DFT results

Formula & Space group & System & Method & Remark & Result & observed \\
\hline
K$_2$ZnCl$_4$ (potassium tetrachlorozincate) & I4/mmm & - & HSE06+BSE & - & lowest direct exciton binding energy 0.876 eV; first bright exciton energy E$_X$ 4.236 eV; refractive index at λ = 589 nm from the Bethe–Salpeter equation 1.846 & - \\
BaMgB2O5 & C2 & +1% biaxial strain in the (100) plane, other dimensions held & HSE06+BSE & - & lowest direct exciton binding energy 0.918 eV; first bright exciton energy E$_X$ 5.418 eV; refractive index at λ = 589 nm from the Bethe–Salpeter equation 1.740 & - \\
Sc$_2$BiAsO$_6$ & R3m & - & HSE06+BSE & - & lowest direct exciton binding energy 0.507 eV; first bright exciton energy E$_X$ 4.716 eV; refractive index at λ = 589 nm from the Bethe–Salpeter equation 2.193 & - \\
TlHSnF$_6$ & P1 & - & HSE06+BSE & - & lowest direct exciton binding energy 1.686 eV; first bright exciton energy E$_X$ 3.828 eV; refractive index at λ = 589 nm from the Bethe–Salpeter equation 1.697 & - \\
Ba$_2$GaNbO$_6$ & Fm-3m & - & HSE06+BSE & - & lowest direct exciton binding energy 1.014 eV; refractive index at λ = 589 nm from the Bethe–Salpeter equation 2.215 & - \\
BaCaLaNbO$_6$ & I-4 & - & HSE06+BSE & doubtful & lowest direct exciton binding energy 0.856 eV; first bright exciton energy E$_X$ 4.474 eV; refractive index at λ = 589 nm from the Bethe–Salpeter equation 2.230 & - \\
rock-salt CaO & Fm-3m & - & HSE06+BSE & - & lowest direct exciton binding energy 0.488 eV; first bright exciton energy E$_X$ 5.144 eV; refractive index at λ = 589 nm from the Bethe–Salpeter equation 2.043 & refractive index 1.837 (lime, cubic, at 589 nm) \\
MgHF & I212121 & - & HSE06+BSE & - & lowest direct exciton binding energy 2.389 eV; first bright exciton energy E$_X$ 3.886 eV; refractive index at λ = 589 nm from the Bethe–Salpeter equation 1.488 & - \\
palmierite-type Ba$_3$Nb$_2$O$_8$ & - & - & HSE06+BSE & - & lowest direct exciton binding energy 1.219 eV; first bright exciton energy E$_X$ 5.088 eV; refractive index at λ = 589 nm from the Bethe–Salpeter equation 1.994 & - \\
β-beryllium oxide & - & at 2.5 GPa & HSE06+BSE & - & lowest direct exciton binding energy 0.744 eV; refractive index at λ = 589 nm from the Bethe–Salpeter equation 1.755 & BeO (P63mc) at ambient pressure: refractive index 1.724 (at 589 nm); BeO (wurtzite, P63mc) at ambient pressure: exciton binding energy 175 meV \\
SrTiO3 & P21/m & -3% uniaxial strain along [001] & HSE06+BSE & - & lowest direct exciton binding energy 1.776 eV; first bright exciton energy E$_X$ 4.360 eV; refractive index at λ = 589 nm from the Bethe–Salpeter equation 1.959 & unstrained SrTiO3 (cubic, Pm-3m): refractive index 2.41 (mean index) \\
AlBr$_2$ & C2/m & on the lattice of GaBr2 & HSE06+BSE & - & lowest direct exciton binding energy 1.016 eV; first bright exciton energy E$_X$ 3.606 eV; refractive index at λ = 589 nm from the Bethe–Salpeter equation 2.007 & - \\